* InKS2 (R-3m), neutral indium-on-potassium antisite (In_K), calculated in a cell of 28 atoms: DFT (PBE) mean outward shift of the defect site's first shell of neighbours -0.013 Å, largest shift of a host atom 0.030 Å
* CaCu2O3 (Pmmn): DFT (r2SCAN) (remark: doubtful: it includes the strain energy of another functional's geometry) energy of formation -1.56 eV/atom
* Pb4S2SeTe (C2/m), (100) surface, 21.1 Å film: DFT (PBEsol) surface energy 0.48 J/m2
* Ru, (0001)-oriented film, around 9 angstroms thick, outermost ruthenium swapped out for palladium: DFT (PBEsol) density of states within about 0.2 eV of the Fermi level 1.073 states/eV per atom